First-principles data

rev-vdW-DF2 gives Ni(tmeda)(C2H4)Cl adsorbed on Al/Ni-terminated NiAl(110) (tmeda: tetramethylethylenediamine) (remark: a bond is so stretched that an adsorbate may be little more than its pieces; some starts fell apart, so it may be short-lived) a shortest adsorbate-to-substrate Ni–Al bond distance of 2.38 Å, a shortest adsorbate-to-substrate N–Al bond distance of 2.27 Å, a shortest adsorbate-to-substrate Cl–Al bond distance of 2.39 Å, a longest nickel-carbon bond length in the adsorbate of 2.11 Å, a maximum C-C bond length within the adsorbate of 1.52 Å and a longest carbon-nitrogen bond length in the adsorbate of 1.49 Å.